How well do first-principles methods describe NdRu2Ge2 (I4/mmm)?

Lattice constant a: expt.: 4.25 Å (CeAl2Ga2 type) | calculated: DFT-r2SCAN 4.278 Å
Lattice constant c: expt.: 9.979 Å (CeAl2Ga2 type) | calculated: DFT-r2SCAN 10 Å